Simulation summary

According to DFT-PBEsol, the (001) surface of Pt2Mo-type VNi2 (Immm) (3.8 Å film) has a surface energy of 3.10 J/m2. At the DFT-r2SCAN level, O-site S (site 2 of 3) in β-trilithium phosphate (1 in every 16 substituted) shows a substitution energy of 4.02 eV. At the DFT (LDA) level, the (100) facet of monoclinic TiVGe2Si2 (C2, No. 5) (film thickness 6.3 Å) (remark: doubtful: it includes the strain energy of another functional's geometry) shows a surface energy of 1.93 J/m2. At the PET-OMAD-S (machine-learned potential) level, Sb substituting for Pb in L12 Pt3Pb (Pm-3m) (1 in 8) shows a substitution energy of -0.34 eV. According to GLLB-SC, trigonal ordered Mg0.5Zn0.5Se (P3m1, No. 156) has a calculated band gap of 2.94 eV. At the DFT (LDA) level, HfZrN2 (P-6m2) shows a volume of 11.4 Å³/atom. At the DFT-PBEsol level, the (110) facet of cubic Na2CdSi (F-43m, No. 216) (film thickness 4.9 Å) shows a work function of 2.53 eV. According to DFT-PBEsol, the (010) facet of orthorhombic Cd2HgSTe2 (Imm2, No. 44) (film thickness 4.5 Å) has a calculated band gap of 1.44 eV. According to GLLB-SC, the (110) facet of cubic LiMgAs (F-43m, No. 216) (film thickness 6.6 Å) has a calculated smallest direct gap of 3.070 eV. At the DFT-PBEsol level, triclinic ordered Mg0.25Cd0.5Zn0.25Te0.75S0.25 (P1, No. 1) shows a density of 5.112 g/cm³, a mean distance to the nearest neighbour of 2.523 Å, a lattice constant a of 6.194 Å, a lattice constant b of 6.199 Å, a lattice constant c of 7.525 Å and a mean distance from Te to its 4 nearest neighbours of 2.754 Å. According to DFT (LDA), the (001) facet of orthorhombic Ir2Co3 (Immm, No. 71) (film thickness 6.5 Å) has a density of states within about 0.2 eV of the Fermi level of 1.805 states/eV per atom, a spin polarisation near the Fermi level of -9.30 % and a largest spin moment on one atom of 1.569 μB. According to r²SCAN+rVV10, a sheet of Mo3Se2S4 has an ionization energy of 5.92 eV.